Simulation summary

Compound; Space group; Case; Method; Remark; Result
hydroxylated bixbyite In₂O₃(111) substrate with 3.4 × 10¹⁴ bridging OH groups/cm²; -; "C atom (in C4H10Ga; bonded to 3 H and C; one of 2 alike) of the adsorbed product of the step O-H* + GaEt3 → O-GaEt2* + C2H6, adsorbed at an areal density of 0.56/nm²"; r2SCAN ΔSCF on r2SCAN+rVV10 geometries; "not checked against measurements; the product may have lower forms"; "C 1s chemical shift ΔE_b against C with 3 H and one C as neighbours in triethylgallium vapour -1.54 eV; initial-state part of the C 1s shift (relative to C bonded to 3 H and C in gaseous GaEt3) -0.45 eV; final-state (screening) part of the C 1s shift relative to C bonded to 3 H and C in gaseous GaEt3 -1.09 eV"
bare monoclinic HfO2(001); -; "C atom (in C2H5O; bonded to 2 H, O and C) of reacted Si(OEt)4 (split into C6H15O3Si (on Hf and O) and C2H5O (on Hf)), coverage 0.95 per nm²"; r2SCAN ΔSCF on r2SCAN+rVV10 geometries; "not checked against measurements; the surface is metastable, as it has a lower form; other products may be lower"; "C 1s CLS relative to the free Si(OEt)4 molecule, C bound to 2 H, O and C -0.20 eV; initial-state part of the C 1s shift (relative to C bonded to 2 H, O and C in gaseous Si(OEt)4) 1.09 eV; final-state (screening) part of the C 1s shift (relative to C bonded to 2 H, O and C in gaseous Si(OEt)4) -1.29 eV"
SiO₂/4H-SiC(11̄00) stack; -; "C atom (bonded to 4 Si at 1.80 to 1.91 Å; 1.8 Å from the defect's centre; 0.3 Å into the 4H-SiC from the interface) at a Si dangling bond (backed by three C) (charge +1; 0.6 Å into the 4H-SiC from the interface) in a stack"; HSE06 ΔSCF; "atoms' shifts narrowly missed their lab check; one small model of the interface"; ΔBE(C 1s) vs. the interior average of defect-free 4H-SiC 1.20 eV
uncovered (0001) face of ruthenium; -; "C atom (bonded to 3 H and C; one of 6 alike) of intact adsorbed 2,2,6,6-tetramethyl-3,5-heptanedione (enol), adsorbed at an areal density of 0.63/nm²"; RPBE ΔSCF on r2SCAN+rVV10 geometries; not checked against measurements; core-level C 1s binding-energy shift (relative to C bonded to 3 H and C in gaseous Hthd, a mean over 6 such atoms, after adding the adsorbate-free surface's work function) -1.44 eV
p(2×2)-O/Ir(111) (0.25 ML, fcc hollow); -; "C atom (bonded to 3 H and N; C-N 1.45 Å; one of 4 alike) of intact adsorbed HfCp(NMe2)3, adsorbed at an areal density of 0.98/nm²"; r2SCAN ΔSCF on r2SCAN+rVV10 geometries; "not checked against measurements; the hole is probably overscreened in this small cell; a charge-transfer final state, so the main line may lie higher"; work-function-corrected C 1s BE shift (adsorbate-free surface Φ added) relative to C coordinated to 3 H and one N in tris(dimethylamino)cyclopentadienylhafnium vapor 0.33 eV
amorphous Ta₂O₅ bearing 4.7 OH groups per square nanometer; -; "C atom (in C6H19N3OTa; bonded to 3 H and N; one of 6 alike) of the adsorbed product of the step O-Ta(NMe2)4* + H2O → O-Ta(NMe2)3(OH)* + HNMe2 (earlier: Ta(NMe2)5 binds at O-H and loses NMe2 as HNMe2), adsorbed at an areal density of 0.79/nm²"; r2SCAN ΔSCF on r2SCAN+rVV10 geometries; "not checked against measurements; one small patch, and a learned potential made the glass; the surface is metastable, as it has a lower form; the product may have lower forms"; "carbon 1s core-level binding-energy shift relative to C bonded to 3 H and N in gaseous Ta[N(CH3)2]5 -0.39 eV; initial-state part of the C 1s shift (relative to C bonded to 3 H and N in gaseous Ta(NMe2)5) 0.40 eV; final-state (screening) part of the C 1s shift (relative to C bonded to 3 H and N in gaseous Ta(NMe2)5) -0.79 eV"
F-terminated amorphous Al₂O₃ (7.2 F nm⁻²); -; "C atom (bonded to 3 H and C; one of 2 alike) of intact adsorbed AlMe2(OiPr), adsorbed at an areal density of 0.90/nm²"; HSE06 ΔSCF on r2SCAN+rVV10 geometries; "not checked against measurements; one small patch, and a learned potential made the glass; the surface is metastable, as it has a lower form; a bond of the surface opens"; C 1s XPS chemical shift vs. C bonded to 3 H and one C in gaseous Me2Al(OiPr) 0.36 eV
clean Ge(100)-p(2×2) with buckled dimers; -; "C atom (in CH2; bonded to 2 H, and to 2 Ge of the surface) of reacted CH2 (inserted into a surface Ge-Ge bond), adsorbed at an areal density of 0.78/nm²"; r2SCAN ΔSCF on r2SCAN+rVV10 geometries; "not checked against measurements; other products may be lower"; "C 1s core-level shift with respect to C bound to 4 H atoms in gaseous CH₄ -2.52 eV; initial-state part of BE(C 1s) − BE(1s of C bonded to 4 H in CH₄ gas) 1.57 eV; C 1s core-level shift minus its initial-state part, relative to C bonded to 4 H in gas-phase CH₄ -4.09 eV"
α-cristobalite SiO2(101) with 4.9 single silanols per nm²; -; "C atom (in C9H22O4V; bonded to H, O and 2 C; one of 3 alike) of the adsorbed product of the step O-H* + VO(OiPr)3 → O-V(OH)(OiPr)3*, coverage 0.61 per nm²"; HSE06 ΔSCF on r2SCAN+rVV10 geometries; "not checked against measurements; the product may have lower forms"; core-level C 1s binding-energy shift (relative to C bonded to H, O and 2 C in gaseous VO(OiPr)3) 0.04 eV
Cu₂O(111) (clean surface); -; C atom (bonded to O and 2 C, and to O of the surface) of intact adsorbed hexafluoroacetylacetone (enol), adsorbed at an areal density of 0.81/nm²; HSE06 ΔSCF on r2SCAN+rVV10 geometries; "not checked against measurements; another termination may be more stable; the surface is metastable, as it has a lower form; includes a rearrangement of the slab; at best metastable, as a reacted form is lower; less sure, as electrons probably drifted into a level that the hole pulls down"; C 1s ΔBE (ref. C in gas-phase hfacH, bonded to O and 2 C, bonds to non-H atoms 1.23, 1.43 and 1.54 Å) -1.12 eV
bare Si(111), with adatoms and rest atoms (2×2); -; "C atom (bonded to 3 H and Si; C-Si 1.85 Å; one of 2 alike) of intact adsorbed SiMe3(NMe2), adsorbed at an areal density of 0.65/nm²"; HSE06 ΔSCF on r2SCAN+rVV10 geometries; "not checked against measurements; the real surface's full reconstruction is left out"; C 1s core-level shift relative to C bonded to 3 H and one Si in gas-phase SiMe3(NMe2) 0.07 eV
4H-SiC; P63mc; F on C's site next to Si on C's site, 4H polytype, charge +3, on the C site with 4 Si at 1.89 Å, atom: C with 4 Si at 1.81 to 1.92 Å, 3.1 Å from the defect; r2SCAN ΔSCF; such values missed their lab check; "C 1s binding energy shift with respect to the corresponding site in the pristine bulk 1.48 eV; C 1s XPS chemical shift vs. the mean of all carbon sites in the defect-free crystal 1.46 eV; initial-state contribution to the C 1s core-level shift relative to the same site in the perfect crystal 1.52 eV; final-state contribution to the C 1s core-level shift relative to the same site in the perfect crystal -0.04 eV"